Relaxed structures from a DFT study of these cases:
- an In vacancy with added 2 H near the interface of amorphous HfO2 on amorphous In2O3
- an In vacancy near the interface of amorphous HfO2 on amorphous In2O3

They can include metastable forms and reference structures, such as a clean host or a free molecule. Learned potentials proposed many of the starting structures, and made any amorphous part.

A periodic cell (H2Hf40In51O158, charge +4, net moment 1 μB), relaxed in r2SCAN:
251
Lattice="11 0 0 0 11 0 0 0 26.2338" pbc="T T T"
O 9.531 7.121 0.182
Hf 7.713 8.163 0.196
Hf 5.731 5.378 0.326
O 5.828 9.403 0.319
O 10.995 4.559 0.433
In 1.845 5.637 0.433
O 4.013 6.305 0.533
In 9.788 0.225 0.649
O 1.03 0.883 0.58
O 7.714 0.951 0.735
O 2.747 3.657 0.998
O 2.7 9.761 1.048
In 4.087 8.273 1.158
In 0.773 2.921 1.43
In 5.821 0.284 1.486
O 3.907 1.267 1.673
O 8.633 9.335 1.654
O 6.864 7.01 1.752
In 10.727 8.262 1.833
In 7.922 2.857 1.908
O 1.563 7.204 1.923
O 9.87 1.959 1.969
O 5.768 4.389 2.068
In 2.174 0.149 2.463
In 4.282 3.009 2.8
O 6.312 1.922 2.896
O 1.083 4.725 2.967
O 0.245 10.126 3
O 4.29 7.59 3.142
In 7.369 8.742 3.234
O 1.468 1.958 3.268
O 8.431 4.383 3.25
O 5.785 10.118 3.314
In 6.731 5.607 3.442
In 2.538 6.351 3.545
O 9.923 7.376 3.634
In 10.269 5.296 3.813
In 10.444 1.375 3.885
O 3.63 4.512 4.194
O 2.745 10.438 4.471
In 6.326 0.752 4.681
O 4.29 1.925 4.74
In 1.699 3.545 4.7
O 6.997 7.216 4.658
O 8.487 1.343 4.827
O 10.484 3.321 4.81
In 4.286 8.883 4.812
In 0.884 9.406 4.895
O 8.128 9.594 4.997
O 2.268 7.842 5.063
O 6.636 4.593 5.41
O 0.117 0.432 5.594
In 8.448 3.376 5.636
O 1.283 5.431 5.615
In 8.955 7.667 5.603
O 9.33 5.58 5.838
In 5.006 3.402 5.986
In 3.1 0.711 6.134
O 5.061 10.565 6.059
In 9.199 10.767 6.217
O 4.601 7.468 6.364
O 10.506 8.912 6.443
O 6.583 2.004 6.497
O 1.986 2.533 6.519
In 6.273 6.306 6.67
In 2.821 6.389 6.711
In 10.897 5.013 7.151
O 4.422 4.842 7.326
O 7.644 7.796 7.353
In 0.365 1.581 7.532
O 9.758 3.186 7.454
O 1.716 10.82 7.69
In 5.752 0.438 7.848
O 4.057 1.688 7.989
O 9.694 0.384 8.099
O 1.785 4.965 8.224
O 2.151 7.711 8.188
O 10.723 6.791 8.366
In 0.516 9.055 8.372
O 7.577 5.216 8.467
In 3.108 3.453 8.563
H 6.176 7.782 8.577
In 8.789 7.037 8.858
O 4.425 10.199 8.994
O 5.556 7.245 9.111
In 8.732 3.495 9.283
In 3.739 8.322 9.296
O 6.942 1.029 9.408
O 1.445 2.146 9.388
In 2.754 0.392 9.547
O 9.705 9.059 9.643
In 6.064 5.263 9.915
In 1.123 5.999 9.882
In 8.781 0.102 9.956
O 10.392 4.574 9.963
O 4.435 3.951 10.173
O 1.791 9.607 10.236
O 6.599 9.484 10.46
H 7.19 7.722 10.624
O 9.461 1.96 10.692
In 5.607 2.094 10.8
O 7.198 3.619 10.765
O 3.014 7.022 10.829
O 7.97 7.185 10.848
In 0.339 2.967 11.055
O 5.615 9.807 11.1
O 3.719 1.311 11.201
O 1.709 4.622 11.534
O 0.33 7.079 11.505
In 9.703 8.4 11.695
O 5.703 5.993 11.802
In 3.708 5.31 11.985
In 1.917 8.476 11.982
O 8.813 10.319 11.968
O 6.733 1.282 12.344
In 8.216 2.824 12.462
O 0.926 1.675 12.754
O 10.103 3.771 12.825
In 2.993 2.174 12.963
In 0.067 5.55 12.962
In 7.167 6.795 12.983
O 4.412 3.652 13.172
O 0.208 9.164 13.177
O 9.208 7.096 13.346
O 6.088 8.661 13.331
In 7.102 10.494 13.313
O 3.209 9.094 13.451
In 10.244 10.973 13.481
O 3.522 6.288 13.919
O 9.186 1.67 14
O 1.429 4.089 14.213
O 7.17 3.599 14.25
O 3.626 0.997 14.551
Hf 0.089 2.686 14.584
O 8.863 9.62 14.622
O 6.085 6.255 14.678
Hf 4.454 8.04 14.675
In 2.196 10.45 14.728
O 0.535 6.488 14.768
Hf 5.323 4.235 14.907
O 0.47 0.592 15.134
Hf 10.313 8.101 15.148
O 6.857 0.45 15.163
Hf 2.278 5.566 15.462
O 6.371 8.622 15.61
Hf 7.923 2.256 15.657
O 9.648 3.651 15.668
O 1.124 8.91 15.674
O 3.497 3.94 15.882
O 3.835 9.737 16.026
O 8.95 6.497 16.127
Hf 4.858 0.652 16.213
O 5.842 2.617 16.271
O 3.37 7.205 16.276
Hf 7.01 6.822 16.527
Hf 8.028 10.111 16.52
O 9.147 0.836 16.599
O 0.905 2.536 16.552
O 5.667 5.266 16.797
O 9.793 9.021 16.928
Hf 9.326 4.782 17.282
Hf 2.287 8.612 17.328
Hf 0.087 0.915 17.424
O 1.706 5.123 17.354
O 8.026 3.244 17.51
O 6.232 10.878 17.499
O 3.532 1.161 17.576
O 7.298 8.458 17.631
Hf 2.536 3.205 17.653
O 1.282 10.381 17.967
Hf 6.24 3.957 18.118
O 0.737 7.512 18.058
O 7.611 5.659 18.28
O 4.375 3.4 18.562
O 10.574 4.528 18.753
O 8.496 10.294 18.799
O 1.453 1.753 18.935
O 10.024 1.642 19.03
Hf 10.151 8.696 18.959
O 3.163 9.123 19.132
Hf 6.506 9.772 19.151
Hf 1.206 5.884 19.324
Hf 2.866 0.216 19.41
O 5.774 7.957 19.468
O 2.099 3.96 19.618
O 3.135 6.323 19.556
O 8.966 7.389 19.814
O 4.907 10.823 19.917
Hf 0.182 3.013 20.137
O 6.07 4.539 20.114
Hf 7.093 6.498 20.24
Hf 8.912 0.64 20.43
O 10.504 10.078 20.355
Hf 4.047 3.725 20.532
O 0.414 7.585 20.527
Hf 3.98 7.738 20.509
O 7.166 1.877 20.56
O 3.606 1.765 20.813
O 0.254 5.006 21.14
O 7.163 10.329 21.057
O 8.417 5.209 21.226
O 1.927 10.811 21.224
O 9.547 2.546 21.339
Hf 5.595 0.856 21.549
O 5.418 6.704 21.512
Hf 7.431 3.564 21.818
Hf 9.86 6.609 21.819
Hf 0.838 9.188 21.774
O 1.056 2.546 21.986
O 3.157 4.78 21.974
O 7.765 7.638 21.984
O 2.731 8.152 22.023
O 5.345 2.912 22.146
O 9.261 0.212 22.398
O 9.98 8.596 22.623
O 4.243 10.978 22.746
Hf 2.467 1.152 22.831
Hf 8.027 9.615 22.89
Hf 1.279 4.516 22.986
O 0.656 6.559 23.11
O 6.441 4.855 23.172
Hf 10.202 1.861 23.298
Hf 6.415 6.872 23.37
O 6.756 0.392 23.532
O 8.174 2.829 23.5
Hf 4.413 4.449 23.606
O 6.14 8.905 23.633
O 0.795 0.666 23.828
O 2.998 2.874 23.82
O 9.229 6.327 23.844
O 1.144 9.113 23.826
O 4.501 6.497 23.927
O 10.72 3.744 23.988
Hf 2.594 7.371 23.976
O 2.464 5.27 24.491
Hf 5.004 10.351 24.549
Hf 10.463 7.921 24.656
O 8.572 9.06 24.793
O 3.136 0.495 24.864
O 9.336 1.198 25.049
O 3.506 8.933 24.973
Hf 7.4 1.805 25.056
In 9.423 4.864 25.359
O 6.845 6.611 25.398
O 5.037 3.864 25.459
O 1.249 7.351 25.548
Hf 1.708 10.221 25.53
O 5.497 1.096 25.654
In 3.602 2.256 25.913
O 7.783 3.738 26.172
O 10.845 9.512 26.221

A periodic cell (H2Hf40In51O158, charge +4, net moment 1 μB), relaxed in r2SCAN:
251
Lattice="11 0 0 0 11 0 0 0 26.2338" pbc="T T T"
O 9.53 7.151 0.215
Hf 7.722 8.194 0.221
Hf 5.716 5.343 0.315
O 5.823 9.443 0.277
In 1.856 5.649 0.447
O 10.989 4.576 0.459
O 4.021 6.335 0.515
O 1.042 0.868 0.563
In 9.779 0.232 0.652
O 7.693 0.956 0.772
O 2.739 3.672 0.99
O 2.745 9.716 1.067
In 4.192 8.263 1.237
In 5.726 0.325 1.419
In 0.769 2.902 1.423
O 3.796 1.283 1.622
O 8.689 9.398 1.663
O 6.799 7.246 1.81
In 10.773 8.285 1.805
O 9.888 1.98 1.935
O 1.585 7.207 1.932
In 7.914 2.856 2.083
O 5.686 4.556 2.134
In 2.132 0.155 2.432
O 6.104 1.993 2.724
In 4.21 3.068 2.717
O 1.125 4.716 2.938
O 8.36 4.678 3.049
O 0.264 10.107 2.994
O 4.34 7.519 3.23
O 1.394 1.931 3.301
In 7.389 8.998 3.252
O 5.645 10.163 3.255
In 6.644 5.869 3.448
In 10.255 5.239 3.637
In 2.498 6.38 3.582
O 10.075 7.366 3.63
In 10.292 1.427 3.923
O 8.244 1.99 4.248
O 3.606 4.54 4.195
O 2.741 10.511 4.489
In 6.367 0.892 4.573
In 1.672 3.537 4.691
O 7.15 7.489 4.673
O 4.325 2.027 4.752
O 10.493 3.376 4.798
In 4.281 8.963 4.793
O 7.931 10.306 4.842
In 0.902 9.489 4.901
O 2.283 7.907 5.076
O 6.622 4.957 5.457
In 9.135 7.516 5.494
O 10.812 0.4 5.621
O 1.319 5.462 5.586
In 8.4 3.539 5.671
In 5.013 3.681 5.79
O 9.369 5.511 5.8
O 5.107 10.692 6.043
In 3.158 0.787 6.117
O 6.634 2.255 6.447
O 4.584 7.622 6.432
O 10.577 8.822 6.409
O 1.937 2.5 6.513
In 9.099 10.376 6.46
In 2.833 6.402 6.681
In 6.367 6.684 6.82
In 10.931 5.026 7.123
O 7.972 8.109 7.193
O 4.288 4.835 7.311
In 0.277 1.535 7.484
O 9.791 3.216 7.456
O 1.668 10.78 7.636
In 5.864 0.687 7.695
O 9.524 0.447 8.112
O 4.004 1.574 8.076
O 1.745 4.934 8.224
O 2.24 7.678 8.235
O 10.737 6.799 8.382
In 0.6 8.988 8.42
In 3.086 3.417 8.492
O 7.758 5.316 8.465
O 5.827 7.093 8.928
In 8.787 7.192 8.861
O 4.454 10.067 8.998
In 4.029 8.012 9.132
In 8.83 3.594 9.296
O 1.4 2.117 9.353
In 2.683 0.363 9.517
O 6.784 0.804 9.484
O 9.738 9.091 9.632
H 5.107 10.258 9.691
In 6.094 5.223 9.834
In 1.157 5.971 9.891
In 8.74 0.119 10.002
O 4.446 3.897 10.12
O 10.444 4.599 10.097
O 1.647 9.687 10.258
H 7.083 7.722 10.516
O 9.456 1.977 10.678
O 7.208 3.577 10.678
In 5.568 2.103 10.831
O 3.094 6.989 10.798
O 7.924 7.361 10.853
In 0.369 2.932 11.071
O 6.017 9.802 11.112
O 3.719 1.187 11.185
O 5.305 8.829 11.4
O 0.388 7.091 11.49
O 1.758 4.603 11.552
In 9.764 8.42 11.693
O 5.761 5.91 11.776
In 1.983 8.483 11.901
In 3.758 5.251 11.967
O 8.818 10.306 11.972
O 6.752 1.293 12.327
In 8.224 2.833 12.444
O 0.934 1.65 12.748
O 10.112 3.753 12.844
In 0.085 5.534 12.93
In 7.209 6.771 12.941
In 3.001 2.09 12.951
O 4.449 3.541 13.109
O 0.267 9.177 13.166
O 9.255 7.07 13.304
In 7.108 10.491 13.286
O 6.109 8.618 13.436
O 3.217 8.937 13.479
In 10.252 10.948 13.505
O 9.183 1.646 13.983
O 3.705 6.088 14.012
O 7.156 3.58 14.228
O 1.425 4.055 14.221
O 3.634 0.894 14.515
Hf 0.087 2.661 14.589
O 8.881 9.576 14.616
O 6.201 6.225 14.673
O 0.594 6.487 14.719
Hf 4.477 7.965 14.739
In 2.196 10.361 14.709
Hf 5.298 4.252 14.862
O 6.86 0.414 15.144
O 0.498 0.567 15.134
Hf 10.328 8.059 15.153
Hf 2.281 5.506 15.474
Hf 7.907 2.238 15.636
O 6.394 8.59 15.635
O 9.636 3.619 15.664
O 1.113 8.881 15.702
O 3.497 3.873 15.877
O 3.84 9.683 16.036
O 9.009 6.46 16.134
Hf 4.857 0.629 16.203
O 5.83 2.595 16.239
O 3.338 7.162 16.289
Hf 7.059 6.78 16.524
Hf 8.036 10.087 16.517
O 9.149 0.812 16.582
O 0.884 2.514 16.564
O 5.658 5.263 16.775
O 9.79 8.989 16.932
Hf 9.334 4.733 17.292
Hf 0.083 0.883 17.427
O 1.702 5.08 17.356
Hf 2.285 8.585 17.353
O 8.008 3.211 17.499
O 6.232 10.853 17.483
O 3.521 1.126 17.56
O 7.292 8.429 17.626
Hf 2.532 3.161 17.658
O 1.276 10.347 17.987
Hf 6.224 3.941 18.093
O 0.737 7.478 18.072
O 7.621 5.626 18.268
O 4.372 3.365 18.559
O 10.575 4.498 18.766
O 8.492 10.272 18.79
O 1.453 1.722 18.938
O 10.023 1.617 19.031
Hf 10.148 8.668 18.965
O 3.173 9.096 19.148
Hf 6.5 9.754 19.147
Hf 1.205 5.854 19.339
Hf 2.87 0.192 19.417
O 5.78 7.939 19.485
O 2.097 3.931 19.622
O 3.138 6.295 19.559
O 8.959 7.363 19.815
O 4.914 10.82 19.905
Hf 0.182 2.985 20.148
O 6.066 4.522 20.095
Hf 7.092 6.472 20.249
Hf 8.907 0.619 20.432
O 10.492 10.05 20.361
Hf 4.046 3.708 20.531
O 0.407 7.557 20.539
Hf 3.987 7.7 20.526
O 7.168 1.86 20.57
O 3.599 1.748 20.813
O 7.163 10.307 21.049
O 0.255 4.983 21.15
O 8.412 5.185 21.241
O 1.92 10.786 21.219
O 9.541 2.527 21.346
O 5.429 6.671 21.528
Hf 5.596 0.84 21.555
Hf 7.434 3.537 21.835
Hf 9.853 6.588 21.838
Hf 0.832 9.164 21.779
O 1.05 2.53 21.991
O 3.153 4.764 21.976
O 7.769 7.61 21.993
O 2.725 8.116 22.025
O 5.341 2.904 22.143
O 9.253 0.196 22.399
O 9.975 8.574 22.63
O 4.231 10.954 22.725
Hf 2.453 1.125 22.824
Hf 8.016 9.607 22.895
Hf 1.273 4.493 23.001
O 0.634 6.53 23.133
O 6.446 4.83 23.205
Hf 10.19 1.838 23.311
Hf 6.443 6.846 23.401
O 6.744 0.376 23.523
O 8.169 2.815 23.52
Hf 4.41 4.439 23.6
O 6.138 8.879 23.625
O 0.781 0.639 23.812
O 2.977 2.863 23.816
O 1.143 9.088 23.824
O 9.203 6.311 23.874
O 4.517 6.476 23.937
O 10.717 3.723 24.01
Hf 2.602 7.356 23.985
O 2.465 5.259 24.499
Hf 5.008 10.34 24.528
Hf 10.456 7.911 24.663
O 3.123 0.468 24.843
O 8.575 9.066 24.794
O 3.509 8.926 24.941
O 9.323 1.193 25.062
Hf 7.393 1.833 25.117
In 9.402 4.832 25.388
O 5.002 3.847 25.468
O 6.853 6.62 25.452
Hf 1.739 10.165 25.54
O 5.471 1.116 25.617
O 1.252 7.359 25.56
In 3.545 2.244 25.88
O 7.751 3.722 26.221
O 10.856 9.519 26.209

A periodic cell (H2Hf40In51O158, charge +4, net moment 1 μB), relaxed in r2SCAN:
251
Lattice="11 0 0 0 11 0 0 0 26.2338" pbc="T T T"
O 9.53 7.123 0.182
Hf 7.71 8.163 0.2
Hf 5.724 5.379 0.331
O 5.831 9.407 0.312
O -0.001 4.561 0.426
In 1.844 5.643 0.431
O 4.008 6.314 0.524
In 9.794 0.229 0.65
O 1.035 0.889 0.58
O 7.716 0.953 0.738
O 2.748 3.664 1.006
O 2.699 9.76 1.05
In 4.095 8.28 1.153
In 0.772 2.931 1.439
In 5.821 0.287 1.487
O 3.904 1.27 1.675
O 8.635 9.339 1.655
O 6.863 7.017 1.76
In 10.711 8.262 1.834
In 7.918 2.858 1.915
O 1.543 7.205 1.924
O 9.87 1.967 1.961
O 5.742 4.401 2.079
In 2.168 0.155 2.458
In 4.264 3.013 2.814
O 6.3 1.927 2.898
O 1.069 4.738 2.981
O 0.227 10.143 2.99
O 4.273 7.585 3.135
O 1.47 1.966 3.274
O 8.42 4.389 3.254
In 7.399 8.741 3.255
O 5.793 10.108 3.307
In 6.72 5.615 3.45
In 2.527 6.352 3.542
O 9.893 7.403 3.654
In 10.256 5.317 3.836
In 10.438 1.374 3.876
O 3.603 4.51 4.228
O 2.73 10.428 4.461
In 6.309 0.741 4.679
O 4.277 1.921 4.749
In 1.665 3.553 4.721
O 6.99 7.219 4.675
O 8.471 1.34 4.804
O 10.466 3.315 4.795
In 4.268 8.873 4.803
In 0.861 9.401 4.877
O 2.234 7.832 5.063
O 8.077 9.589 5.051
O 6.609 4.595 5.41
O 0.109 0.436 5.591
In 8.429 3.376 5.617
O 1.218 5.423 5.65
In 8.938 7.663 5.669
O 9.297 5.571 5.831
In 4.994 3.4 5.997
In 3.084 0.697 6.128
O 5.034 10.549 6.059
In 9.183 10.785 6.21
O 4.555 7.41 6.313
O 10.495 8.925 6.43
O 6.565 1.986 6.492
O 1.977 2.526 6.536
In 6.268 6.329 6.665
In 2.777 6.372 6.718
In 10.821 5.018 7.202
O 9.709 3.166 7.434
O 4.436 4.796 7.405
O 7.638 7.772 7.413
In 0.34 1.573 7.53
O 1.705 10.797 7.687
In 5.748 0.424 7.847
O 4.039 1.662 8.011
O 9.664 0.403 8.091
O 1.755 4.967 8.227
O 2.091 7.66 8.228
O 7.534 5.173 8.431
O 10.615 6.807 8.385
In 0.474 9.04 8.36
In 3.039 3.418 8.542
H 6.123 7.724 8.702
In 8.685 7.032 9.017
O 5.417 7.143 9.037
O 4.457 10.184 9.02
In 8.664 3.465 9.266
In 3.672 8.344 9.302
O 6.946 1.064 9.393
O 1.415 2.116 9.394
In 2.759 0.379 9.529
In 5.923 5.156 9.729
O 9.758 9.124 9.661
O 10.375 4.523 9.865
In 1.05 6.007 9.861
In 8.78 0.093 9.962
O 6.88 9.334 10.086
O 4.327 3.922 10.208
O 1.86 9.574 10.228
O 9.409 1.971 10.696
In 5.586 2.052 10.807
O 7.107 3.65 10.773
O 3.096 7.028 10.909
O 5.983 9.527 10.881
In 0.297 2.969 11.044
O 8.169 7.099 11.002
O 3.714 1.254 11.204
H 5.267 6.983 11.4
O 1.63 4.633 11.509
O 0.371 7.085 11.514
O 5.613 6.116 11.671
In 9.726 8.391 11.691
In 3.591 5.208 11.986
In 1.929 8.476 11.99
O 8.815 10.311 11.985
O 6.73 1.248 12.326
In 8.196 2.811 12.443
O 0.919 1.695 12.741
O 10.08 3.788 12.804
In 7.311 6.854 12.888
In 2.99 2.117 12.955
In 0.016 5.582 12.997
O 4.434 3.598 13.099
O 0.265 9.206 13.176
O 6.092 8.617 13.282
In 7.085 10.46 13.285
O 9.343 7.111 13.462
O 3.23 9.01 13.486
In 10.229 10.963 13.5
O 9.192 1.677 13.989
O 3.752 6.114 13.999
O 7.14 3.551 14.206
O 1.424 4.101 14.205
O 3.634 0.953 14.532
Hf 0.089 2.689 14.573
O 6.322 6.192 14.576
O 8.88 9.598 14.638
O 0.658 6.537 14.745
Hf 4.499 8.022 14.693
In 2.204 10.419 14.72
Hf 5.319 4.277 14.841
O 6.865 0.434 15.142
O 0.487 0.599 15.127
Hf 10.352 8.088 15.175
Hf 2.318 5.54 15.477
Hf 7.915 2.256 15.637
O 6.38 8.587 15.601
O 9.636 3.658 15.65
O 1.142 8.932 15.705
O 3.511 3.89 15.863
O 3.866 9.727 16.028
Hf 4.872 0.657 16.203
O 5.842 2.63 16.246
O 9.06 6.498 16.177
O 3.367 7.205 16.259
Hf 7.089 6.805 16.468
Hf 8.047 10.12 16.515
O 9.152 0.843 16.589
O 0.888 2.541 16.552
O 5.67 5.315 16.719
O 9.816 9.052 16.947
Hf 9.345 4.755 17.293
Hf 2.31 8.611 17.338
Hf 0.095 0.902 17.415
O 1.733 5.109 17.353
O 8.012 3.24 17.5
O 6.243 10.878 17.485
O 3.541 1.158 17.568
Hf 2.543 3.182 17.646
O 7.305 8.449 17.598
O 1.305 10.379 17.982
Hf 6.223 3.987 18.058
O 0.759 7.505 18.061
O 7.612 5.659 18.242
O 4.378 3.413 18.544
O 10.596 4.515 18.757
O 8.495 10.288 18.799
O 1.462 1.746 18.926
O 10.035 1.632 19.025
Hf 10.168 8.689 18.96
O 3.185 9.118 19.142
Hf 6.51 9.773 19.142
Hf 1.222 5.875 19.327
Hf 2.875 0.212 19.411
O 5.791 7.958 19.469
O 2.11 3.95 19.617
O 3.153 6.314 19.555
O 8.974 7.378 19.798
O 4.921 10.833 19.904
Hf 0.197 3.002 20.138
O 6.086 4.535 20.078
Hf 7.105 6.489 20.223
Hf 8.918 0.635 20.428
O 10.511 10.071 20.356
Hf 4.062 3.73 20.521
O 0.423 7.578 20.529
Hf 3.996 7.727 20.514
O 7.18 1.868 20.571
O 3.616 1.768 20.805
O 0.267 5.001 21.139
O 7.165 10.322 21.053
O 8.426 5.205 21.218
O 1.935 10.809 21.224
O 9.558 2.54 21.336
Hf 5.6 0.857 21.543
O 5.435 6.684 21.503
Hf 7.441 3.559 21.813
Hf 9.866 6.606 21.819
Hf 0.846 9.184 21.774
O 1.065 2.541 21.988
O 3.165 4.772 21.969
O 7.774 7.633 21.976
O 2.74 8.144 22.021
O 5.354 2.918 22.134
O 9.266 0.207 22.397
O 9.986 8.592 22.622
O 4.249 10.98 22.742
Hf 2.474 1.151 22.833
Hf 8.028 9.612 22.886
Hf 1.286 4.513 22.985
O 0.657 6.554 23.111
O 6.452 4.849 23.174
Hf 10.206 1.857 23.298
Hf 6.431 6.865 23.367
O 6.761 0.388 23.534
O 8.179 2.824 23.497
Hf 4.421 4.448 23.601
O 6.14 8.9 23.622
O 0.801 0.664 23.83
O 3.006 2.873 23.822
O 9.226 6.325 23.843
O 1.151 9.111 23.823
O 4.51 6.496 23.915
O 10.723 3.742 23.984
Hf 2.601 7.37 23.976
O 2.471 5.271 24.488
Hf 5.011 10.351 24.545
Hf 10.464 7.921 24.656
O 8.569 9.054 24.79
O 3.142 0.493 24.864
O 9.339 1.196 25.049
O 3.512 8.932 24.973
Hf 7.405 1.804 25.057
In 9.423 4.859 25.357
O 6.841 6.612 25.402
O 5.034 3.867 25.46
O 1.252 7.354 25.545
Hf 1.711 10.22 25.529
O 5.5 1.098 25.654
In 3.602 2.258 25.917
O 7.782 3.737 26.175
O 10.845 9.514 26.216

A periodic cell (H2Hf40In51O158, charge +4, net moment 1 μB), relaxed in r2SCAN:
251
Lattice="11 0 0 0 11 0 0 0 26.2338" pbc="T T T"
O 9.543 7.101 0.16
Hf 7.725 8.146 0.179
Hf 5.787 5.356 0.318
O 5.832 9.4 0.336
In 1.877 5.589 0.398
O 0.005 4.533 0.455
O 4.05 6.259 0.477
O 1.014 0.879 0.583
In 9.776 0.205 0.662
O 7.702 0.963 0.745
O 2.761 3.619 1
O 2.694 9.773 1.04
In 4.031 8.233 1.087
In 5.813 0.272 1.495
In 0.77 2.889 1.456
O 8.661 9.354 1.598
O 3.903 1.246 1.677
O 6.906 6.989 1.709
In 10.803 8.236 1.801
In 7.918 2.863 1.909
O 1.655 7.177 1.853
O 9.854 1.927 2.016
O 5.779 4.417 2.089
In 2.178 0.145 2.475
In 4.269 3.026 2.746
O 6.288 1.942 2.877
O 1.125 4.682 2.969
O 0.312 10.093 3.003
O 4.316 7.595 3.072
In 7.418 8.838 3.203
O 1.441 1.928 3.3
O 8.407 4.362 3.278
In 6.755 5.69 3.436
O 5.806 10.168 3.412
In 2.552 6.354 3.525
O 10.056 7.278 3.545
In 10.282 5.213 3.763
In 10.392 1.344 3.943
O 3.645 4.527 4.162
O 2.806 10.482 4.54
O 7.109 7.333 4.603
In 6.268 0.898 4.713
In 1.701 3.514 4.722
In 4.308 8.914 4.723
O 8.606 9.588 4.719
O 4.27 1.996 4.764
O 10.481 3.292 4.839
O 8.434 1.34 4.94
In 0.925 9.445 4.919
O 2.279 7.855 4.995
O 6.661 4.807 5.428
In 9.131 7.654 5.482
O 1.337 5.416 5.617
O 0.111 0.441 5.659
In 8.422 3.434 5.691
In 4.967 3.669 5.808
O 9.384 5.573 5.795
In 3.148 0.747 6.22
O 4.646 7.445 6.155
O 5.161 10.708 6.206
In 9.191 10.688 6.275
O 6.531 2.298 6.458
O 10.613 8.9 6.476
O 1.999 2.541 6.575
In 2.856 6.436 6.681
In 6.396 6.551 6.693
In 10.916 5.045 7.142
O 7.882 7.938 7.228
O 4.314 4.871 7.318
O 9.746 3.255 7.512
In 0.314 1.598 7.571
O 1.746 10.865 7.808
In 5.893 0.779 7.864
O 2.3 7.894 8.032
O 9.562 0.46 8.112
O 3.988 1.598 8.195
O 1.758 5.01 8.261
O 10.778 6.793 8.409
In 0.595 9.046 8.38
In 3.098 3.489 8.511
O 7.599 5.359 8.483
In 8.838 7.174 8.854
O 5.508 7.306 8.875
H 6.157 8.037 8.924
In 8.625 3.492 9.327
O 4.777 10.207 9.291
O 6.983 1.56 9.388
O 1.374 2.196 9.413
In 3.712 8.316 9.404
In 2.715 0.514 9.68
O 9.869 9.12 9.664
O 6.966 9.637 9.669
In 6.069 5.411 9.896
In 8.612 0.137 9.965
In 1.028 5.885 9.962
O 4.429 4.068 10.13
O 10.286 4.577 10.112
O 2.064 9.588 10.281
O 5.776 10.019 10.348
H 7.4 8.282 10.517
O 9.398 1.959 10.743
O 2.926 6.965 10.808
O 7.912 7.471 10.802
In 5.532 2.327 10.923
O 7.198 3.85 10.912
In 0.275 2.933 11.104
O 3.658 1.448 11.294
O 0.312 7.086 11.526
O 1.678 4.569 11.597
O 5.595 6.179 11.725
In 9.713 8.449 11.695
In 3.686 5.305 11.957
In 1.909 8.429 12.025
O 8.761 10.333 11.981
O 6.714 1.343 12.302
In 8.213 2.854 12.488
O 0.852 1.604 12.772
O 10.11 3.743 12.911
In 10.916 5.577 12.948
In 7.111 6.92 12.87
In 2.888 2.309 13.076
O 4.486 3.655 13.104
O 0.212 9.185 13.164
In 7.007 10.54 13.228
O 9.177 7.08 13.305
O 6.013 8.729 13.271
O 3.189 9.071 13.472
In 10.209 10.979 13.475
O 3.541 6.25 13.914
O 9.153 1.661 14.025
O 1.525 3.939 14.215
O 7.178 3.601 14.281
O 3.588 1.019 14.564
Hf 0.069 2.652 14.615
O 6.118 6.275 14.612
O 8.881 9.574 14.625
O 0.534 6.43 14.735
Hf 4.456 8.032 14.666
In 2.178 10.454 14.717
Hf 5.342 4.258 14.877
O 6.846 0.434 15.13
O 0.437 0.564 15.164
Hf 10.315 8.087 15.156
Hf 2.282 5.527 15.432
O 6.367 8.617 15.608
Hf 7.909 2.239 15.674
O 9.647 3.637 15.695
O 1.126 8.881 15.657
O 3.529 3.926 15.871
O 3.827 9.729 16.015
O 8.987 6.489 16.119
Hf 4.853 0.651 16.198
O 5.84 2.609 16.27
O 3.361 7.18 16.254
Hf 7.036 6.814 16.469
Hf 8.027 10.094 16.485
O 9.131 0.819 16.608
O 0.896 2.513 16.575
O 5.685 5.279 16.749
O 9.8 9.013 16.93
Hf 9.325 4.773 17.294
O 1.713 5.099 17.332
Hf 2.296 8.594 17.309
Hf 0.079 0.887 17.43
O 8.021 3.235 17.529
O 6.237 10.873 17.479
O 3.535 1.149 17.577
Hf 2.541 3.184 17.644
O 7.294 8.447 17.597
O 0.746 7.49 18.041
O 1.28 10.355 17.965
Hf 6.233 3.964 18.089
O 7.606 5.666 18.253
O 4.378 3.396 18.55
O 10.582 4.513 18.752
O 8.501 10.271 18.801
O 1.455 1.727 18.941
O 10.021 1.631 19.033
Hf 10.168 8.685 18.953
O 3.176 9.108 19.114
Hf 6.512 9.772 19.134
Hf 1.217 5.867 19.305
Hf 2.871 0.2 19.402
O 3.146 6.306 19.541
O 5.79 7.957 19.458
O 2.105 3.942 19.606
O 8.978 7.374 19.797
O 4.914 10.817 19.907
Hf 0.188 2.996 20.134
O 6.083 4.525 20.094
Hf 7.104 6.487 20.218
Hf 8.918 0.624 20.431
O 10.516 10.067 20.352
Hf 4.059 3.713 20.523
O 0.428 7.571 20.509
Hf 3.99 7.725 20.49
O 7.178 1.862 20.566
O 3.615 1.753 20.809
O 0.262 4.99 21.131
O 7.164 10.319 21.054
O 8.426 5.198 21.209
O 1.937 10.796 21.222
O 9.555 2.534 21.345
Hf 5.6 0.845 21.542
O 5.427 6.685 21.484
Hf 7.444 3.553 21.811
Hf 9.872 6.595 21.803
Hf 0.85 9.169 21.764
O 1.063 2.532 21.984
O 3.165 4.76 21.965
O 7.772 7.627 21.973
O 2.749 8.145 22.008
O 5.356 2.904 22.136
O 9.269 0.2 22.401
O 9.993 8.58 22.606
O 4.255 10.964 22.744
Hf 2.474 1.136 22.823
Hf 8.036 9.601 22.883
Hf 1.288 4.502 22.97
O 0.686 6.553 23.078
O 6.45 4.847 23.16
Hf 10.204 1.853 23.306
Hf 6.409 6.865 23.345
O 6.765 0.381 23.543
O 8.179 2.822 23.503
Hf 4.426 4.433 23.598
O 6.148 8.896 23.632
O 0.802 0.662 23.837
O 3.017 2.854 23.812
O 9.265 6.308 23.827
O 1.159 9.106 23.819
O 4.497 6.488 23.887
O 10.736 3.735 23.993
Hf 2.598 7.357 23.96
O 2.476 5.247 24.479
Hf 5.013 10.339 24.549
Hf 10.474 7.908 24.639
O 8.591 9.049 24.777
O 3.146 0.48 24.854
O 3.513 8.909 24.987
O 9.334 1.19 25.061
Hf 7.399 1.797 25.055
O 5.064 3.84 25.448
In 9.445 4.867 25.366
O 6.856 6.607 25.362
O 1.246 7.31 25.525
Hf 1.7 10.232 25.522
O 5.497 1.081 25.657
In 3.616 2.242 25.894
O 7.787 3.759 26.18
O 10.858 9.495 26.215
